* amorphous Ta3N5 network, one triplet O2 molecule, at one cell's lowest site, centred 2.32 Å from the nearest atom of the undisturbed glass, closest contact O to Ta 2.23 Å, at rest: r2SCAN+rVV10 (remark: a learned potential made the glass; bonds of the glass change; the search can miss sites where the gas takes an electron or reacts; for the intact gas, which may also react with the glass; the gas is partly an ion, which semilocal DFT favours; some of the gas's spin passes to the glass) sum of the net Bader charges of the molecule's atoms -0.85 e, fraction of the free-molecule spin retained on the molecule 0.41, bond distance within the molecule 1.343 Å, maximum host-atom displacement 0.65 Å, strain energy stored in the glass 1.61 eV